First-principles data

With DFT (r2SCAN), we obtain for MgPtZn$_2$ [Pnma] a 450 nm reflectance of 58 %, a 550 nm reflectance of 62 %, a 633 nm reflectance of 67 % and a 650 nm reflectance of 67 %. Calculations on ScTiGe [I4/mmm] with DFT (r2SCAN) yield a 450 nm reflectance of 47 %, a 550 nm reflectance of 49 %, a 633 nm reflectance of 48 % and a 650 nm reflectance of 49 %. With DFT (r2SCAN), we obtain for CaRhPdAs$_2$ [I-4m2] a 450 nm reflectance of 39 %, a 550 nm reflectance of 44 %, a 633 nm reflectance of 50 % and a 650 nm reflectance of 51 %. Calculations on PdPtCuAg [R3m] with DFT (r2SCAN) yield a 450 nm reflectance of 57 %, a 550 nm reflectance of 60 %, a 633 nm reflectance of 62 % and a 650 nm reflectance of 62 %. Calculations on La2Ga3 [Cmce] with DFT (r2SCAN) yield a 450 nm reflectance of 57 %, a 550 nm reflectance of 61 %, a 633 nm reflectance of 58 % and a 650 nm reflectance of 58 %. With DFT (r2SCAN), we obtain for La$_2$Pt$_3$Ge$_4$Si [P-4m2] a 450 nm reflectance of 50 %, a 550 nm reflectance of 52 %, a 633 nm reflectance of 56 % and a 650 nm reflectance of 57 %. Calculations on AuZn$_{15}$ [P-6m2] with DFT (r2SCAN) yield a 450 nm reflectance of 82 %, a 550 nm reflectance of 77 %, a 633 nm reflectance of 76 % and a 650 nm reflectance of 75 %. With r2SCAN+rVV10, we obtain for Sr$_6$Au$_2$Ga [Fmmm] a 450 nm reflectance of 51 %, a 550 nm reflectance of 69 %, a 633 nm reflectance of 64 % and a 650 nm reflectance of 63 %. Calculations on Ag3Te2Se4 [C2/m] with r2SCAN+rVV10 yield a 450 nm reflectance of 46 %, a 550 nm reflectance of 47 %, a 633 nm reflectance of 48 % and a 650 nm reflectance of 48 %. Calculations on Ca$_2$ZnSi [P2$_1$/m] with DFT (r2SCAN) yield a 450 nm reflectance of 44 %, a 550 nm reflectance of 55 %, a 633 nm reflectance of 57 % and a 650 nm reflectance of 58 %. With DFT (r2SCAN), we obtain for Mg$_2$Sn$_3$ [Imma] a 450 nm reflectance of 54 %, a 550 nm reflectance of 87 %, a 633 nm reflectance of 91 % and a 650 nm reflectance of 91 %. Calculations on La4IrSe3 [Cmmm] with r2SCAN+rVV10 yield a 450 nm reflectance of 34 %, a 550 nm reflectance of 23 %, a 633 nm reflectance of 21 % and a 650 nm reflectance of 21 %. With DFT (r2SCAN), we obtain for LaNiPdAs$_2$ [P4/nmm] a 450 nm reflectance of 42 %, a 550 nm reflectance of 42 %, a 633 nm reflectance of 45 % and a 650 nm reflectance of 46 %. Calculations on EuPtGe3 [I4mm] with DFT (r2SCAN) yield a 450 nm reflectance of 50 %, a 550 nm reflectance of 50 %, a 633 nm reflectance of 54 % and a 650 nm reflectance of 55 %. With DFT (r2SCAN), we obtain for CaLaPdGa [Amm2] a 450 nm reflectance of 50 %, a 550 nm reflectance of 55 %, a 633 nm reflectance of 54 % and a 650 nm reflectance of 55 %. Calculations on Sr2PdBi2 [C2/m] with r2SCAN+rVV10 yield a 450 nm reflectance of 38 %, a 550 nm reflectance of 40 %, a 633 nm reflectance of 35 % and a 650 nm reflectance of 35 %.